YPbPI2 (P-6m2), at 4 GPa by PBE+D3(BJ) → cell volume per atom 36 A^3/atom
gahnite (zinc aluminate), uniaxial strain ε = +2.25% along [111] by PBEsol → total energy per atom referenced to zero strain 4.883 meV atom⁻¹, uniaxial stress σ (positive in tension) 7.553 GPa